Computed values

PBEsol run on Mn3Pb [Pm-3m, #221] (remark: not the ground state) finished: bulk modulus = 113 GPa
rVV10 run on N4IBr3Cl4 [P-1] finished: energy of formation = -0.26 eV/atom
r²SCAN+D3(BJ) run on CdB2ZrS3O3 [P1, #1] finished: calculated band gap = 2.63 eV
PET-OMAD-S (machine-learned potential) run on ScInS2 [R3m, #160], -3.6% biaxial strain in (0001), no Poisson relaxation finished: energy relative to the unstrained cell = 21.00 meV/atom, mean in-plane stress, positive in tension = -4.704 GPa
SevenNet-l3i5 (machine-learned potential) run on ordered ZnGa1.5Al0.5O4 [R-3m, #166], -3% equibiaxial strain in (0001) finished: volume = 10.1 Å³/atom
r²SCAN run on CrB-type YSi [Cmcm, #63] finished: longest distance from Y to its first shell of neighbours = 3.132 Å
PBEsol run on CsLiZnSe2 [I-4m2, #119] finished: elastic Debye temperature = 225.6 K
HISS run on TiCu [Pmmm, #47], in the unit cell of TiIr finished: net moment = 0.66 μB/atom
PBEsol run on CdIn2SeTe3 [P1] finished: transverse speed of sound in a polycrystal = 1.569 km/s, elastic Debye temperature = 162.1 K
MS-B86bl run on Pb2Si3C3 [Pm, #6] finished: density of states within about 0.2 eV of the Fermi level = 0.272 states/eV per atom
r²SCAN run on PtTe2 [P-3m1], -0.8% biaxial strain in the (0001) plane (remark: doubtful) finished: lattice constant c = 5.612 Å; vs experimental value: unstrained PtTe2 (Cd(OH)2 type, P-3m1): a = 4.026, c = 5.221 Å (293 K, X-ray powder diffraction)
PBEsol run on BaSr2CaO4 [Cmmm] finished: energy of formation = -2.77 eV/atom
PBEsol run on Mg2ZnSSe2 [Imm2, #44] finished: calculated band gap = 2.11 eV
PBEsol run on TaNi2B2 [I4/mmm, #139] finished: density of states within about 0.2 eV of the Fermi level = 0.566 states/eV per atom, shear modulus (Hill average) = 180.8 GPa, Young's modulus (Hill average) = 451.8 GPa, elastic constant C11 = 484.1 GPa, elastic constant C12 = 224.2 GPa, elastic constant C13 = 187.1 GPa
rVV10 run on InSc3SeTe5 [R3m, #160] finished: lowest optical phonon at the zone centre (negative if imaginary) = -31.94 cm⁻¹
r²SCAN run on anatase TiO2 [I41/amd], +1.5% uniaxial strain along [100] finished: lowest optical phonon at the zone centre (negative if imaginary) = 111.9 cm⁻¹, mean electronic relative permittivity = 6.022, long-wavelength refractive index (mean over directions) = 2.454; vs experimental value: unstrained TiO2 (anatase, I41/amd): electronic permittivity = 6.25 (single crystal, from square of refractive index), refractive index = 2.55 (powder)